Relaxed structures from a DFT study of the etch step (*Si)SiI3 + I2(g) → *SiI + SiI4(g) (I2 breaking the last Si-Si back bond; once the site has reacted with 2 HI) on Si(111), with one H on each top Si atom

They can include metastable forms, forms that only their symmetry keeps from distorting, and reference structures, such as a clean host or a free molecule. Many lattices were held, and may come from another functional. Learned potentials proposed many of the starting structures, and made any amorphous part.

A slab (19 H, 5 I and 54 Si atoms), relaxed in r2SCAN+rVV10 with the first 27 atoms held:
78
Lattice="11.531 0 0 -5.7655 9.9861 0 0 0 30" pbc="T T F"
H 1.922 1.11 6
H 5.765 1.11 6
H 9.609 1.11 6
H 0 4.438 6
H 3.844 4.438 6
H 7.687 4.438 6
H -1.922 7.767 6
H 1.922 7.767 6
H 5.766 7.767 6
Si 1.922 1.11 7.496
Si 5.765 1.11 7.496
Si 9.609 1.11 7.496
Si 0 4.438 7.496
Si 3.844 4.438 7.496
Si 7.687 4.438 7.496
Si -1.922 7.767 7.496
Si 1.922 7.767 7.496
Si 5.766 7.767 7.496
Si 0 0 8.28
Si 3.844 0 8.28
Si 7.687 0 8.28
Si -1.922 3.329 8.28
Si 1.922 3.329 8.28
Si 5.766 3.329 8.28
Si -3.844 6.657 8.28
Si 0 6.657 8.28
Si 3.844 6.657 8.28
Si -1.912 3.32 10.6
Si 3.841 6.639 10.639
Si 0.009 6.667 10.599
Si 7.676 6.674 10.589
Si 1.932 9.97 10.621
Si 5.755 9.977 10.626
Si 3.844 0.063 10.679
Si 1.934 3.321 10.66
Si 5.755 3.325 10.655
Si -1.93 5.56 11.282
Si 0 2.209 11.405
Si 7.701 2.21 11.363
Si 1.904 5.54 11.427
Si 5.786 5.548 11.408
Si -3.838 8.88 11.381
Si -0.006 8.879 11.384
Si 3.845 8.852 11.43
Si 3.846 2.288 11.635
Si -1.947 5.552 13.572
Si -0.02 2.183 13.747
Si 7.732 2.181 13.685
Si -3.866 8.781 13.709
Si 0.02 8.789 13.712
Si 1.794 5.505 13.779
Si 5.869 5.495 13.754
Si 3.842 8.805 13.787
Si 3.857 2.03 14.17
H 4.715 4.673 14.196
H 2.918 4.677 14.287
Si -0.149 4.42 14.44
Si 7.792 4.392 14.441
Si 5.923 0.975 14.533
Si 9.61 1.05 14.513
Si -1.922 7.712 14.467
Si 1.911 7.701 14.539
Si 5.768 7.691 14.536
Si 1.806 0.952 14.571
H 8.015 4.419 15.911
H -0.454 4.537 15.887
H 1.573 0.804 16.034
H 6.252 0.891 15.98
H 9.581 1.108 16.005
H -1.923 7.622 15.957
H 5.853 7.743 16.023
H 1.81 7.753 16.022
Si 3.781 2.892 16.514
I 1.709 3.765 17.494
I 5.474 4.479 17.464
I 4.098 0.802 17.855
I 3.704 7.323 18.404
I 2.047 9.447 18.739

A slab (19 H, 5 I and 54 Si atoms), relaxed in r2SCAN+rVV10 with the first 27 atoms held:
78
Lattice="11.531 0 0 -5.7655 9.9861 0 0 0 30" pbc="T T F"
H 1.922 1.11 6
H 5.765 1.11 6
H 9.609 1.11 6
H 0 4.438 6
H 3.844 4.438 6
H 7.687 4.438 6
H -1.922 7.767 6
H 1.922 7.767 6
H 5.766 7.767 6
Si 1.922 1.11 7.496
Si 5.765 1.11 7.496
Si 9.609 1.11 7.496
Si 0 4.438 7.496
Si 3.844 4.438 7.496
Si 7.687 4.438 7.496
Si -1.922 7.767 7.496
Si 1.922 7.767 7.496
Si 5.766 7.767 7.496
Si 0 0 8.28
Si 3.844 0 8.28
Si 7.687 0 8.28
Si -1.922 3.329 8.28
Si 1.922 3.329 8.28
Si 5.766 3.329 8.28
Si -3.844 6.657 8.28
Si 0 6.657 8.28
Si 3.844 6.657 8.28
Si 0.01 0.007 10.626
Si 7.707 0.006 10.628
Si -1.912 3.33 10.626
Si 1.928 3.327 10.622
Si 5.766 3.328 10.646
Si -0.028 6.676 10.596
Si 3.833 6.657 10.645
Si -1.905 9.952 10.596
Si 7.629 6.63 10.674
Si 1.877 5.566 11.35
Si 0.013 2.224 11.42
Si 3.851 2.172 11.351
Si 7.7 2.226 11.418
Si -1.933 5.556 11.386
Si -3.829 8.875 11.385
Si 0.026 8.879 11.408
Si 3.863 8.88 11.423
Si 5.685 5.51 11.579
Si 3.958 2.126 13.669
Si -1.854 5.583 13.717
Si 1.867 5.615 13.668
Si -3.727 8.98 13.713
Si 7.74 2.232 13.766
Si 0.05 2.25 13.772
Si 0.085 8.865 13.756
Si 3.91 8.899 13.773
H 4.141 3.547 14.006
H 3.082 4.856 13.993
Si 5.952 5.678 14.031
Si 5.847 1.076 14.522
Si 9.664 1.131 14.531
Si 2.006 1.191 14.52
Si 0.031 4.473 14.511
Si -1.86 7.794 14.503
Si 1.998 7.77 14.53
Si 7.844 4.439 14.564
Si 5.91 7.945 14.556
H 2.033 1.133 16.01
H 5.791 1.081 16.015
H 9.639 1.131 16.023
H 7.985 4.413 16.047
H 0.013 4.52 16.003
H 1.948 7.746 16.022
H -1.891 7.775 15.998
H 5.953 8.084 16.038
I 4.698 5.068 16.217
I 1.92 3.417 18.525
I 5.745 9.929 18.618
I 9.473 3.358 18.661
Si -0.025 2.246 19.426
I 0.058 2.264 21.86

A slab (19 H, 5 I and 54 Si atoms), relaxed in r2SCAN+rVV10 with the first 27 atoms held:
78
Lattice="11.531 0 0 -5.7655 9.9861 0 0 0 30" pbc="T T F"
H 1.922 1.11 6
H 5.765 1.11 6
H 9.609 1.11 6
H 0 4.438 6
H 3.844 4.438 6
H 7.687 4.438 6
H -1.922 7.767 6
H 1.922 7.767 6
H 5.766 7.767 6
Si 1.922 1.11 7.496
Si 5.765 1.11 7.496
Si 9.609 1.11 7.496
Si 0 4.438 7.496
Si 3.844 4.438 7.496
Si 7.687 4.438 7.496
Si -1.922 7.767 7.496
Si 1.922 7.767 7.496
Si 5.766 7.767 7.496
Si 0 0 8.28
Si 3.844 0 8.28
Si 7.687 0 8.28
Si -1.922 3.329 8.28
Si 1.922 3.329 8.28
Si 5.766 3.329 8.28
Si -3.844 6.657 8.28
Si 0 6.657 8.28
Si 3.844 6.657 8.28
Si 1.921 3.329 10.642
Si 5.768 3.328 10.641
Si 9.609 3.318 10.616
Si -3.819 6.67 10.604
Si -0.023 6.668 10.605
Si 3.844 6.651 10.627
Si 1.926 9.972 10.628
Si 5.762 9.973 10.628
Si 3.844 0.041 10.664
Si -0.004 2.207 11.4
Si 7.692 2.206 11.401
Si -1.921 5.531 11.397
Si 1.889 5.562 11.367
Si 5.8 5.562 11.365
Si -3.837 8.878 11.411
Si -0.006 8.877 11.412
Si 3.845 8.86 11.428
Si 3.844 2.277 11.543
Si -0.015 2.178 13.741
Si 7.705 2.178 13.741
Si -1.921 5.5 13.739
Si 1.804 5.539 13.693
Si 5.885 5.533 13.69
Si -3.865 8.792 13.754
Si 0.024 8.794 13.754
Si 3.844 8.818 13.783
Si 3.844 2.015 13.948
H 2.98 4.71 14.036
H 4.712 4.694 14.025
Si 5.85 1.001 14.55
Si 9.611 1.058 14.523
Si -0.033 4.387 14.521
Si 7.724 4.386 14.522
Si -1.92 7.71 14.509
Si 1.838 1 14.551
Si 1.933 7.702 14.555
Si 5.754 7.698 14.554
H 1.705 0.992 16.035
H 5.984 0.992 16.034
H 9.611 1.098 16.016
H -0.023 4.411 16.015
H 7.714 4.412 16.015
H -1.92 7.656 16.001
H 1.892 7.699 16.045
H 5.799 7.696 16.043
I 3.843 3.765 16.338
I -1.918 9.985 18.039
I 3.849 6.342 18.333
Si 3.851 2.39 18.503
I 1.818 2.944 19.685
I 5.895 2.944 19.665

A slab (19 H, 5 I and 54 Si atoms), relaxed in r2SCAN+rVV10 with the first 27 atoms held:
78
Lattice="11.531 0 0 -5.7655 9.9861 0 0 0 30" pbc="T T F"
H 1.922 1.11 6
H 5.765 1.11 6
H 9.609 1.11 6
H 0 4.438 6
H 3.844 4.438 6
H 7.687 4.438 6
H -1.922 7.767 6
H 1.922 7.767 6
H 5.766 7.767 6
Si 1.922 1.11 7.496
Si 5.765 1.11 7.496
Si 9.609 1.11 7.496
Si 0 4.438 7.496
Si 3.844 4.438 7.496
Si 7.687 4.438 7.496
Si -1.922 7.767 7.496
Si 1.922 7.767 7.496
Si 5.766 7.767 7.496
Si 0 0 8.28
Si 3.844 0 8.28
Si 7.687 0 8.28
Si -1.922 3.329 8.28
Si 1.922 3.329 8.28
Si 5.766 3.329 8.28
Si -3.844 6.657 8.28
Si 0 6.657 8.28
Si 3.844 6.657 8.28
Si 1.923 3.331 10.648
Si 5.768 3.332 10.647
Si 9.61 3.308 10.625
Si 3.844 6.65 10.622
Si -3.809 6.669 10.595
Si -0.033 6.666 10.596
Si 1.924 9.973 10.626
Si 5.765 9.974 10.625
Si 3.845 0.067 10.678
Si 1.88 5.569 11.349
Si 5.81 5.571 11.346
Si 0.004 2.202 11.415
Si 7.687 2.201 11.415
Si -1.922 5.524 11.401
Si -3.832 8.875 11.392
Si -0.01 8.873 11.391
Si 3.845 8.86 11.413
Si 3.846 2.305 11.593
Si -1.925 5.471 13.746
Si 1.806 5.527 13.666
Si 5.879 5.525 13.663
Si -3.863 8.764 13.725
Si 0.02 8.763 13.724
Si 0.001 2.156 13.763
Si 7.688 2.154 13.762
Si 3.844 8.815 13.764
H 3.005 4.747 13.997
H 4.674 4.749 13.982
Si 3.847 1.998 14.054
Si 9.61 1.048 14.525
Si -0.021 4.373 14.52
Si 7.704 4.371 14.521
Si -1.921 7.689 14.494
Si 1.933 7.685 14.516
Si 5.755 7.683 14.515
Si 1.839 0.937 14.574
Si 5.853 0.935 14.574
H 9.611 1.062 16.02
H -0.008 4.419 16.012
H 7.695 4.417 16.013
H -1.921 7.695 15.99
H 1.893 7.686 16.009
H 5.793 7.682 16.009
H 1.71 0.834 16.055
H 5.985 0.833 16.055
I 3.855 3.399 16.212
I -1.86 9.554 18.424
I 4.865 3.061 20.143
Si 4.147 0.764 20.537
I 2.002 0.784 21.691
I 0.052 9.623 21.907

A slab (19 H, 5 I and 54 Si atoms), relaxed in r2SCAN+rVV10 with the first 27 atoms held:
78
Lattice="11.531 0 0 -5.7655 9.9861 0 0 0 30" pbc="T T F"
H 1.922 1.11 6
H 5.765 1.11 6
H 9.609 1.11 6
H 0 4.438 6
H 3.844 4.438 6
H 7.687 4.438 6
H -1.922 7.767 6
H 1.922 7.767 6
H 5.766 7.767 6
Si 1.922 1.11 7.496
Si 5.765 1.11 7.496
Si 9.609 1.11 7.496
Si 0 4.438 7.496
Si 3.844 4.438 7.496
Si 7.687 4.438 7.496
Si -1.922 7.767 7.496
Si 1.922 7.767 7.496
Si 5.766 7.767 7.496
Si 0 0 8.28
Si 3.844 0 8.28
Si 7.687 0 8.28
Si -1.922 3.329 8.28
Si 1.922 3.329 8.28
Si 5.766 3.329 8.28
Si -3.844 6.657 8.28
Si 0 6.657 8.28
Si 3.844 6.657 8.28
Si 9.609 3.323 10.599
Si 3.843 6.638 10.638
Si 0.011 6.675 10.594
Si 7.676 6.674 10.595
Si 1.93 9.973 10.625
Si 5.758 9.974 10.624
Si 3.845 0.059 10.686
Si 1.929 3.324 10.652
Si 5.756 3.328 10.656
Si -1.921 5.564 11.274
Si -0.008 2.21 11.384
Si 7.696 2.211 11.38
Si 1.9 5.543 11.412
Si 5.785 5.548 11.424
Si -3.839 8.88 11.4
Si -0.001 8.879 11.404
Si 3.846 8.853 11.425
Si 3.841 2.293 11.622
Si -1.918 5.56 13.561
Si -0.04 2.185 13.716
Si 7.721 2.189 13.71
Si -3.865 8.786 13.737
Si 0.037 8.782 13.743
Si 1.809 5.492 13.758
Si 5.884 5.502 13.776
Si 3.846 8.807 13.781
Si 3.841 2.034 14.135
H 2.946 4.656 14.221
H 4.749 4.671 14.251
Si -0.13 4.41 14.437
Si 7.826 4.412 14.436
Si 5.894 0.982 14.532
Si 9.603 1.049 14.514
Si -1.915 7.711 14.479
Si 1.938 7.678 14.548
Si 1.784 0.977 14.55
Si 5.762 7.696 14.556
H -0.408 4.484 15.893
H 8.121 4.483 15.889
H 1.518 0.897 16.013
H 6.148 0.938 15.994
H 9.602 1.103 16.007
H -1.918 7.597 15.968
H 1.907 7.687 16.036
H 5.806 7.741 16.047
Si 3.875 2.903 16.475
I 5.8 4.043 17.488
I 1.99 4.139 17.451
I 3.812 0.73 17.814
I 1.11 9.571 18.475
I 3.592 8.465 18.723

A slab (19 H, 5 I and 54 Si atoms), relaxed in r2SCAN+rVV10 with the first 27 atoms held:
78
Lattice="11.531 0 0 -5.7655 9.9861 0 0 0 30" pbc="T T F"
H 1.922 1.11 6
H 5.765 1.11 6
H 9.609 1.11 6
H 0 4.438 6
H 3.844 4.438 6
H 7.687 4.438 6
H -1.922 7.767 6
H 1.922 7.767 6
H 5.766 7.767 6
Si 1.922 1.11 7.496
Si 5.765 1.11 7.496
Si 9.609 1.11 7.496
Si 0 4.438 7.496
Si 3.844 4.438 7.496
Si 7.687 4.438 7.496
Si -1.922 7.767 7.496
Si 1.922 7.767 7.496
Si 5.766 7.767 7.496
Si 0 0 8.28
Si 3.844 0 8.28
Si 7.687 0 8.28
Si -1.922 3.329 8.28
Si 1.922 3.329 8.28
Si 5.766 3.329 8.28
Si -3.844 6.657 8.28
Si 0 6.657 8.28
Si 3.844 6.657 8.28
Si 9.608 3.323 10.599
Si 3.843 6.638 10.639
Si -3.854 6.676 10.594
Si 0.013 6.675 10.595
Si 1.931 9.975 10.626
Si 5.758 9.973 10.624
Si 3.842 0.059 10.686
Si 1.934 3.327 10.656
Si 5.76 3.324 10.653
Si -1.92 5.565 11.273
Si -0.008 2.212 11.374
Si 7.697 2.211 11.39
Si 1.903 5.547 11.424
Si 5.788 5.543 11.411
Si -3.841 8.879 11.406
Si -0.003 8.881 11.397
Si 3.845 8.853 11.427
Si 3.849 2.293 11.621
Si -1.918 5.563 13.56
Si -0.032 2.188 13.701
Si 7.729 2.188 13.725
Si -3.878 8.782 13.745
Si 0.023 8.792 13.734
Si 1.807 5.508 13.776
Si 5.882 5.49 13.757
Si 3.843 8.807 13.783
Si 3.845 2.038 14.136
H 4.754 4.645 14.227
H 2.952 4.691 14.249
Si -0.132 4.409 14.433
Si 7.826 4.417 14.438
Si 1.792 0.984 14.53
Si 9.62 1.05 14.515
Si -1.922 7.714 14.479
Si 5.751 7.676 14.549
Si 5.901 0.98 14.553
Si 1.923 7.702 14.555
H -0.425 4.467 15.886
H 8.109 4.506 15.892
H 1.525 0.948 15.99
H 6.157 0.886 16.017
H 9.63 1.101 16.008
H -1.916 7.602 15.969
H 1.876 7.748 16.046
H 5.789 7.682 16.038
Si 3.824 2.903 16.474
I 1.938 4.115 17.475
I 5.752 4.063 17.456
I 3.828 0.724 17.807
I -5.002 9.563 18.457
I 4.052 8.447 18.697

A slab (19 H, 5 I and 54 Si atoms), relaxed in r2SCAN+rVV10 with the first 27 atoms held:
78
Lattice="11.531 0 0 -5.7655 9.9861 0 0 0 30" pbc="T T F"
H 1.922 1.11 6
H 5.765 1.11 6
H 9.609 1.11 6
H 0 4.438 6
H 3.844 4.438 6
H 7.687 4.438 6
H -1.922 7.767 6
H 1.922 7.767 6
H 5.766 7.767 6
Si 1.922 1.11 7.496
Si 5.765 1.11 7.496
Si 9.609 1.11 7.496
Si 0 4.438 7.496
Si 3.844 4.438 7.496
Si 7.687 4.438 7.496
Si -1.922 7.767 7.496
Si 1.922 7.767 7.496
Si 5.766 7.767 7.496
Si 0 0 8.28
Si 3.844 0 8.28
Si 7.687 0 8.28
Si -1.922 3.329 8.28
Si 1.922 3.329 8.28
Si 5.766 3.329 8.28
Si -3.844 6.657 8.28
Si 0 6.657 8.28
Si 3.844 6.657 8.28
Si 9.611 3.323 10.599
Si 3.843 6.638 10.638
Si -3.855 6.676 10.594
Si 0.011 6.676 10.595
Si 1.93 9.973 10.625
Si 5.758 9.975 10.624
Si 3.846 0.06 10.686
Si 1.93 3.323 10.653
Si 5.756 3.329 10.657
Si -1.922 5.565 11.274
Si -0.007 2.21 11.388
Si 7.696 2.212 11.378
Si 1.9 5.542 11.413
Si 5.786 5.549 11.422
Si -3.838 8.881 11.398
Si -0.002 8.88 11.406
Si 3.846 8.853 11.424
Si 3.842 2.293 11.624
Si -1.923 5.562 13.561
Si -0.036 2.185 13.722
Si 7.723 2.188 13.707
Si -3.864 8.789 13.736
Si 0.036 8.786 13.744
Si 1.806 5.493 13.759
Si 5.884 5.504 13.774
Si 3.845 8.807 13.778
Si 3.846 2.04 14.143
H 2.94 4.659 14.232
H 4.742 4.676 14.239
Si -0.135 4.413 14.435
Si 7.822 4.41 14.436
Si 5.899 0.985 14.538
Si 9.605 1.048 14.514
Si -1.915 7.713 14.48
Si 1.937 7.68 14.545
Si 1.792 0.978 14.555
Si 5.763 7.7 14.554
H -0.423 4.496 15.889
H 8.111 4.473 15.891
H 1.532 0.885 16.018
H 6.168 0.938 15.998
H 9.601 1.095 16.007
H -1.92 7.601 15.969
H 1.905 7.686 16.032
H 5.805 7.748 16.046
Si 3.861 2.914 16.479
I 1.93 4.072 17.457
I 5.745 4.136 17.478
I 3.856 0.747 17.824
I 1.12 9.494 18.48
I 3.547 8.281 18.76

A slab (19 H, 5 I and 54 Si atoms), relaxed in r2SCAN+rVV10 with the first 27 atoms held:
78
Lattice="11.531 0 0 -5.7655 9.9861 0 0 0 30" pbc="T T F"
H 1.922 1.11 6
H 5.765 1.11 6
H 9.609 1.11 6
H 0 4.438 6
H 3.844 4.438 6
H 7.687 4.438 6
H -1.922 7.767 6
H 1.922 7.767 6
H 5.766 7.767 6
Si 1.922 1.11 7.496
Si 5.765 1.11 7.496
Si 9.609 1.11 7.496
Si 0 4.438 7.496
Si 3.844 4.438 7.496
Si 7.687 4.438 7.496
Si -1.922 7.767 7.496
Si 1.922 7.767 7.496
Si 5.766 7.767 7.496
Si 0 0 8.28
Si 3.844 0 8.28
Si 7.687 0 8.28
Si -1.922 3.329 8.28
Si 1.922 3.329 8.28
Si 5.766 3.329 8.28
Si -3.844 6.657 8.28
Si 0 6.657 8.28
Si 3.844 6.657 8.28
Si 9.609 3.323 10.599
Si 3.844 6.639 10.638
Si -3.854 6.676 10.594
Si 0.013 6.673 10.596
Si 1.93 9.974 10.625
Si 5.759 9.975 10.624
Si 3.843 0.059 10.686
Si 1.934 3.328 10.657
Si 5.759 3.325 10.653
Si -1.921 5.564 11.275
Si -0.007 2.212 11.378
Si 7.697 2.21 11.386
Si 1.904 5.548 11.426
Si 5.788 5.545 11.413
Si -3.84 8.879 11.403
Si -0.003 8.879 11.401
Si 3.845 8.854 11.422
Si 3.849 2.292 11.623
Si -1.922 5.561 13.562
Si -0.03 2.189 13.708
Si 7.729 2.187 13.719
Si -3.877 8.781 13.741
Si 0.028 8.788 13.74
Si 1.807 5.506 13.779
Si 5.88 5.493 13.76
Si 3.845 8.809 13.775
Si 3.849 2.034 14.138
H 4.748 4.651 14.223
H 2.945 4.679 14.254
Si -0.133 4.412 14.437
Si 7.821 4.414 14.439
Si 1.794 0.98 14.534
Si 9.619 1.049 14.512
Si -1.922 7.713 14.479
Si 5.751 7.681 14.548
Si 5.905 0.978 14.552
Si 1.931 7.701 14.557
H -0.424 4.477 15.89
H 8.101 4.49 15.894
H 1.528 0.929 15.994
H 6.172 0.895 16.015
H 9.623 1.096 16.005
H -1.922 7.599 15.969
H 1.898 7.75 16.049
H 5.779 7.7 16.036
Si 3.826 2.895 16.476
I 1.914 4.058 17.485
I 5.728 4.094 17.461
I 3.858 0.714 17.802
I -4.949 9.537 18.492
I 4.138 8.359 18.797

A slab (19 H, 1 I and 53 Si atoms), relaxed in r2SCAN+rVV10 with the first 27 atoms held:
73
Lattice="11.531 0 0 -5.7655 9.9861 0 0 0 30" pbc="T T F"
H 1.922 1.11 6
H 5.765 1.11 6
H 9.609 1.11 6
H 0 4.438 6
H 3.844 4.438 6
H 7.687 4.438 6
H -1.922 7.767 6
H 1.922 7.767 6
H 5.766 7.767 6
Si 1.922 1.11 7.496
Si 5.765 1.11 7.496
Si 9.609 1.11 7.496
Si 0 4.438 7.496
Si 3.844 4.438 7.496
Si 7.687 4.438 7.496
Si -1.922 7.767 7.496
Si 1.922 7.767 7.496
Si 5.766 7.767 7.496
Si 0 0 8.28
Si 3.844 0 8.28
Si 7.687 0 8.28
Si -1.922 3.329 8.28
Si 1.922 3.329 8.28
Si 5.766 3.329 8.28
Si -3.844 6.657 8.28
Si 0 6.657 8.28
Si 3.844 6.657 8.28
Si 1.924 3.33 10.648
Si 5.77 3.334 10.646
Si 9.612 3.308 10.627
Si 3.844 6.65 10.621
Si -3.806 6.67 10.595
Si -0.033 6.667 10.595
Si 1.923 9.974 10.626
Si 5.766 9.974 10.624
Si 3.846 0.069 10.677
Si 1.88 5.569 11.347
Si 5.813 5.571 11.344
Si 0.006 2.203 11.417
Si 7.687 2.202 11.418
Si -1.921 5.524 11.405
Si -3.83 8.876 11.392
Si -0.01 8.874 11.39
Si 3.847 8.862 11.409
Si 3.848 2.309 11.594
Si 1.804 5.524 13.662
Si 5.878 5.526 13.661
Si -3.858 8.768 13.725
Si 0.023 8.759 13.722
Si 0.003 2.157 13.767
Si 7.688 2.152 13.765
Si -1.927 5.475 13.753
Si 3.846 8.815 13.759
H 3.001 4.739 13.995
H 4.668 4.76 13.982
Si 3.853 1.998 14.059
Si 9.613 1.046 14.524
Si -0.023 4.375 14.522
Si 7.701 4.371 14.521
Si -1.92 7.694 14.503
Si 1.938 7.682 14.511
Si 5.758 7.686 14.511
Si 1.844 0.94 14.578
Si 5.853 0.928 14.575
H 9.612 1.056 16.018
H -0.005 4.422 16.014
H 7.685 4.418 16.013
H -1.917 7.722 15.998
H 1.905 7.679 16.004
H 5.787 7.682 16.005
H 1.719 0.834 16.059
H 5.982 0.815 16.055
I 3.867 3.412 16.213
